Simulation summary

formula	space group	system	functional	highest power factor over relaxation time (300 K) [×10¹⁰ W/(m K² s)]	highest power factor over relaxation time (600 K) [×10¹⁰ W/(m K² s)]	highest power factor over relaxation time (900 K) [×10¹⁰ W/(m K² s)]
CdGa4As4Se	R3m	electrons	r2SCAN + SOC	1.4	5.0	13
orthorhombic Ba3GeS5	Pnma	holes	r2SCAN + SOC	8.7	12	13